Simulation summary

Calculations on the (0001) surface of Zr3N2 (R-3c) (5.2 Å film) with r2SCAN yield an average nearest-neighbor distance of 2.103 Å, a geometric slab thickness excluding atomic radii of 4.292 Å and a shortest interatomic distance of 2.061 Å.

With PBEsol, we obtain for a slab cut parallel to the (110) plane of GaZnPdRh (about 8 Å thick, with Sn for the outermost Ga) an average nearest-neighbor distance of 2.560 Å, a geometric thickness (center to center of the outermost atoms) of 7.155 Å and a nearest-neighbour separation between a substitutional atom and the host film of 2.635 Å.

Calculations on the (1 0 1) surface plane of TlCo$_2$Se$_2$ (I4/mmm) (3.6 Å film) with PBEsol yield an average nearest-neighbor distance of 2.451 Å, a geometric slab thickness excluding atomic radii of 3.042 Å and a shortest interatomic distance of 2.237 Å.

Calculations on the (0 0 1) surface plane of AgYSSe (P2$_1$) (13.0 Å film) with HSE06 yield an average nearest-neighbor distance of 2.557 Å, a geometric slab thickness excluding atomic radii of 13.01 Å and a shortest interatomic distance of 2.444 Å.